Formula & Case & Method & Remark & Result \\
\hline
the gas-phase reaction GaMe2(CH2Ph) → GaMe2 + CH2Ph & - & a collision-limit estimate on r2SCAN-D4//PBE0-D3(BJ) & not checked against measurements & log10 of an upper bound on the high-pressure rate constant in s⁻¹ (200 °C) -7.5; log10 of an upper bound on the high-pressure rate constant in s⁻¹ (300 °C) -2.8; log10 of an upper bound on the high-pressure rate constant in s⁻¹ (400 °C) 0.5 \\
gas-phase reaction BCl2(OEt) → BCl2 + OEt & - & a collision-limit estimate on ωB97M(2)//PBE0-D3(BJ) & not checked against measurements & log10 of an upper bound on the high-pressure rate constant in s⁻¹ (200 °C) -43.4; log10 of an upper bound on the high-pressure rate constant in s⁻¹ (300 °C) -32.4; log10 of an upper bound on the high-pressure rate constant in s⁻¹ (400 °C) -24.6 \\
the gas-phase reaction [Sn(NEtMe)2]2 → 2 Sn(NEtMe)2 & - & a collision-limit estimate on r2SCAN-D4//PBE0-D3(BJ) & not checked against measurements & log10 of an upper bound on the high-pressure rate constant in s⁻¹ (200 °C) 7.3; log10 of an upper bound on the high-pressure rate constant in s⁻¹ (300 °C) 9.5; log10 of an upper bound on the high-pressure rate constant in s⁻¹ (400 °C) 11.0 \\
gas-phase reaction Ga(CF3)3 → Ga(CF3)2 + CF3 & - & a collision-limit estimate on r2SCAN-D4//PBE0-D3(BJ) & not checked against measurements & log10 of an upper bound on the high-pressure rate constant in s⁻¹ (200 °C) -9.0; log10 of an upper bound on the high-pressure rate constant in s⁻¹ (300 °C) -3.9; log10 of an upper bound on the high-pressure rate constant in s⁻¹ (400 °C) -0.4 \\
the gas-phase reaction InMeF2 → InF2 + Me & - & a collision-limit estimate on ωB97M-V//PBE0-D3(BJ) & not checked against measurements & log10 of an upper bound on the high-pressure rate constant in s⁻¹ (200 °C) -11.7; log10 of an upper bound on the high-pressure rate constant in s⁻¹ (300 °C) -6.5; log10 of an upper bound on the high-pressure rate constant in s⁻¹ (400 °C) -2.8 \\
gas-phase reaction ZnMe(NHMe) → ZnMe + NHMe & - & a collision-limit estimate on ωB97M-V//PBE0-D3(BJ) & not checked against measurements & log10 of an upper bound on the high-pressure rate constant in s⁻¹ (200 °C) -17.3; log10 of an upper bound on the high-pressure rate constant in s⁻¹ (300 °C) -11.2; log10 of an upper bound on the high-pressure rate constant in s⁻¹ (400 °C) -6.9 \\
the gas-phase reaction CI2 → CI + I & - & a collision-limit estimate on PBE0-D3(BJ) & not checked against measurements & log10 of an upper bound on the high-pressure rate constant in s⁻¹ (200 °C) -6.6; log10 of an upper bound on the high-pressure rate constant in s⁻¹ (300 °C) -2.7; log10 of an upper bound on the high-pressure rate constant in s⁻¹ (400 °C) 0.0 \\
gas-phase reaction Hf(NMe2)3(Me-amd) → Hf(NMe2)3 + Me-amd & Me-amd: N,N'-dimethylacetamidinato & a collision-limit estimate on ωB97M-V//PBE0-D3(BJ) & not checked against measurements & log10 of an upper bound on the high-pressure rate constant in s⁻¹ (200 °C) -32.7; log10 of an upper bound on the high-pressure rate constant in s⁻¹ (300 °C) -23.5; log10 of an upper bound on the high-pressure rate constant in s⁻¹ (400 °C) -17.0 \\
gas-phase reaction Hf(SH)4 → Hf(SH)3 + SH & - & a collision-limit estimate on PBE0-D3(BJ) & not checked against measurements & log10 of an upper bound on the high-pressure rate constant in s⁻¹ (200 °C) -25.1; log10 of an upper bound on the high-pressure rate constant in s⁻¹ (300 °C) -17.5; log10 of an upper bound on the high-pressure rate constant in s⁻¹ (400 °C) -12.1 \\
gas-phase reaction IrCp(CO)(PEt3) → IrCp(CO) + PEt3 & - & a collision-limit estimate on r2SCAN-D4//PBE0-D3(BJ) & not checked against measurements; a ground state's spin is unsure & log10 of an upper bound on the high-pressure rate constant in s⁻¹ (200 °C) -13.2; log10 of an upper bound on the high-pressure rate constant in s⁻¹ (300 °C) -7.3; log10 of an upper bound on the high-pressure rate constant in s⁻¹ (400 °C) -3.2 \\
gas-phase reaction TiBr → Ti + Br & - & a collision-limit estimate on PBE0-D3(BJ) & not checked against measurements; a ground state's spin is unsure & log10 of an upper bound on the high-pressure rate constant in s⁻¹ (200 °C) -29.1; log10 of an upper bound on the high-pressure rate constant in s⁻¹ (300 °C) -21.5; log10 of an upper bound on the high-pressure rate constant in s⁻¹ (400 °C) -16.1 \\
gas-phase reaction SnF(OH)3 → SnF(OH)2 + OH & - & a collision-limit estimate on ωB97M(2)//PBE0-D3(BJ) & not checked against measurements & log10 of an upper bound on the high-pressure rate constant in s⁻¹ (200 °C) -23.4; log10 of an upper bound on the high-pressure rate constant in s⁻¹ (300 °C) -16.2; log10 of an upper bound on the high-pressure rate constant in s⁻¹ (400 °C) -11.2 \\
gas-phase reaction [Ga(NEt2)]2 → 2 Ga(NEt2) & - & a collision-limit estimate on PBE0-D3(BJ) & not checked against measurements & log10 of an upper bound on the high-pressure rate constant in s⁻¹ (200 °C) 10.4; log10 of an upper bound on the high-pressure rate constant in s⁻¹ (300 °C) 11.9; log10 of an upper bound on the high-pressure rate constant in s⁻¹ (400 °C) 13.0 \\
gas-phase reaction ZrI(NMe2)3 → Zr(NMe2)3 + I & - & a collision-limit estimate on ωB97M-V//PBE0-D3(BJ) & not checked against measurements & log10 of an upper bound on the high-pressure rate constant in s⁻¹ (200 °C) -25.2; log10 of an upper bound on the high-pressure rate constant in s⁻¹ (300 °C) -17.8; log10 of an upper bound on the high-pressure rate constant in s⁻¹ (400 °C) -12.7 \\
gas-phase reaction NbO(NH2)3 → NbO(NH2)2 + NH2 & - & a collision-limit estimate on CCSD(T)//PBE0-D3(BJ) & not checked against measurements & log10 of an upper bound on the high-pressure rate constant in s⁻¹ (200 °C) -24.7; log10 of an upper bound on the high-pressure rate constant in s⁻¹ (300 °C) -17.3; log10 of an upper bound on the high-pressure rate constant in s⁻¹ (400 °C) -12.1 \\
gas-phase reaction P(NMe2) → P + NMe2 & - & a collision-limit estimate on ωB97M(2)//PBE0-D3(BJ) & not checked against measurements & log10 of an upper bound on the high-pressure rate constant in s⁻¹ (200 °C) -13.8; log10 of an upper bound on the high-pressure rate constant in s⁻¹ (300 °C) -8.4; log10 of an upper bound on the high-pressure rate constant in s⁻¹ (400 °C) -4.6 \\
gas-phase reaction [InEt]2 → 2 InEt & - & a collision-limit estimate on PBE0-D3(BJ) & not checked against measurements; at the collision or kT/h limit & log10 of an upper bound on the high-pressure rate constant in s⁻¹ (300 °C) 13.1 \\
gas-phase reaction In(mmp)3 → In(mmp)2 + mmp & mmp: 1-methoxy-2-methyl-2-propoxo & a collision-limit estimate on ωB97M-V//PBE0-D3(BJ) & not checked against measurements & log10 of an upper bound on the high-pressure rate constant in s⁻¹ (200 °C) -18.9; log10 of an upper bound on the high-pressure rate constant in s⁻¹ (300 °C) -11.7; log10 of an upper bound on the high-pressure rate constant in s⁻¹ (400 °C) -6.8 \\
the gas-phase reaction CdI → Cd + I & - & a collision-limit estimate on PBE0-D3(BJ) & not checked against measurements & log10 of an upper bound on the high-pressure rate constant in s⁻¹ (200 °C) 1.6; log10 of an upper bound on the high-pressure rate constant in s⁻¹ (300 °C) 3.7; log10 of an upper bound on the high-pressure rate constant in s⁻¹ (400 °C) 5.2 \\
gas-phase reaction WOF4 → WF4 + O & - & a collision-limit estimate on ωB97M(2)//PBE0-D3(BJ) & not checked against measurements & log10 of an upper bound on the high-pressure rate constant in s⁻¹ (200 °C) -58.9; log10 of an upper bound on the high-pressure rate constant in s⁻¹ (300 °C) -45.5; log10 of an upper bound on the high-pressure rate constant in s⁻¹ (400 °C) -36.1 \\
gas-phase reaction Y(SiMe3)3 → Y(SiMe3)2 + SiMe3 & - & a collision-limit estimate on r2SCAN-D4//PBE0-D3(BJ) & not checked against measurements & log10 of an upper bound on the high-pressure rate constant in s⁻¹ (200 °C) -2.5; log10 of an upper bound on the high-pressure rate constant in s⁻¹ (300 °C) 1.4; log10 of an upper bound on the high-pressure rate constant in s⁻¹ (400 °C) 4.1 \\
gas-phase reaction ZrMe → Zr + Me & - & a collision-limit estimate on ωB97M(2)//PBE0-D3(BJ) & not checked against measurements; a ground state's spin is unsure; spin-orbit coupling is treated only roughly & log10 of an upper bound on the high-pressure rate constant in s⁻¹ (200 °C) -11.8; log10 of an upper bound on the high-pressure rate constant in s⁻¹ (300 °C) -7.0; log10 of an upper bound on the high-pressure rate constant in s⁻¹ (400 °C) -3.7 \\
the gas-phase reaction Rh(MeCp)(chd) → Rh(chd) + MeCp & chd: 1,3-cyclohexadiene & a collision-limit estimate on r2SCAN-D4//PBE0-D3(BJ) & not checked against measurements; a structure keeps a stray imaginary mode & log10 of an upper bound on the high-pressure rate constant in s⁻¹ (200 °C) -26.8; log10 of an upper bound on the high-pressure rate constant in s⁻¹ (300 °C) -18.4; log10 of an upper bound on the high-pressure rate constant in s⁻¹ (400 °C) -12.6 \\
gas-phase reaction [LuCl3]2 → 2 LuCl3 & - & a collision-limit estimate on ωB97M(2)//PBE0-D3(BJ) & not checked against measurements & log10 of an upper bound on the high-pressure rate constant in s⁻¹ (200 °C) -6.7; log10 of an upper bound on the high-pressure rate constant in s⁻¹ (300 °C) -2.3; log10 of an upper bound on the high-pressure rate constant in s⁻¹ (400 °C) 0.8 \\
gas-phase reaction Mo(NEt2)6 → Mo(NEt2)5 + NEt2 & - & a collision-limit estimate on ωB97M(2)//PBE0-D3(BJ) & not checked against measurements; a species has a lower, rearranged form & log10 of an upper bound on the high-pressure rate constant in s⁻¹ (200 °C) 6.1; log10 of an upper bound on the high-pressure rate constant in s⁻¹ (300 °C) 8.9; log10 of an upper bound on the high-pressure rate constant in s⁻¹ (400 °C) 10.9 \\
gas-phase reaction GaH2(vinyl) → GaH2 + vinyl & - & a collision-limit estimate on ωB97M(2)//PBE0-D3(BJ) & not checked against measurements & log10 of an upper bound on the high-pressure rate constant in s⁻¹ (200 °C) -21.5; log10 of an upper bound on the high-pressure rate constant in s⁻¹ (300 °C) -14.6; log10 of an upper bound on the high-pressure rate constant in s⁻¹ (400 °C) -9.7 \\
gas-phase reaction Ca(guan)2 → Ca(guan) + guan & guan: N,N'-diisopropyl-2-dimethylamidoguanidinato & a collision-limit estimate on ωB97M(2)//PBE0-D3(BJ) & not checked against measurements & log10 of an upper bound on the high-pressure rate constant in s⁻¹ (200 °C) -24.6; log10 of an upper bound on the high-pressure rate constant in s⁻¹ (300 °C) -16.5; log10 of an upper bound on the high-pressure rate constant in s⁻¹ (400 °C) -10.9 \\
gas-phase reaction AlH2(OEt) → AlH(OEt) + H & - & a collision-limit estimate on r2SCAN-D4//PBE0-D3(BJ) & not checked against measurements & log10 of an upper bound on the high-pressure rate constant in s⁻¹ (200 °C) -20.3; log10 of an upper bound on the high-pressure rate constant in s⁻¹ (300 °C) -13.9; log10 of an upper bound on the high-pressure rate constant in s⁻¹ (400 °C) -9.3 \\
gas-phase reaction [Sr(OtBu)2]2 → 2 Sr(OtBu)2 & - & a collision-limit estimate on r2SCAN-D4//PBE0-D3(BJ) & not checked against measurements & log10 of an upper bound on the high-pressure rate constant in s⁻¹ (200 °C) -6.4; log10 of an upper bound on the high-pressure rate constant in s⁻¹ (300 °C) -1.4; log10 of an upper bound on the high-pressure rate constant in s⁻¹ (400 °C) 2.1 \\
gas-phase reaction Sc(NH2)3 → Sc(NH2)2 + NH2 & - & a collision-limit estimate on CCSD(T)//PBE0-D3(BJ) & not checked against measurements & log10 of an upper bound on the high-pressure rate constant in s⁻¹ (200 °C) -29.1; log10 of an upper bound on the high-pressure rate constant in s⁻¹ (300 °C) -20.9; log10 of an upper bound on the high-pressure rate constant in s⁻¹ (400 °C) -15.1 \\
gas-phase reaction [AlI3]2 → 2 AlI3 & - & a collision-limit estimate on ωB97M(2)//PBE0-D3(BJ) & not checked against measurements & log10 of an upper bound on the high-pressure rate constant in s⁻¹ (200 °C) 7.8; log10 of an upper bound on the high-pressure rate constant in s⁻¹ (300 °C) 9.8; log10 of an upper bound on the high-pressure rate constant in s⁻¹ (400 °C) 11.2 \\
gas-phase reaction Mo(OEt)4 → Mo(OEt)3 + OEt & - & a collision-limit estimate on ωB97M-V//PBE0-D3(BJ) & not checked against measurements & log10 of an upper bound on the high-pressure rate constant in s⁻¹ (200 °C) -14.3; log10 of an upper bound on the high-pressure rate constant in s⁻¹ (300 °C) -8.4; log10 of an upper bound on the high-pressure rate constant in s⁻¹ (400 °C) -4.2 \\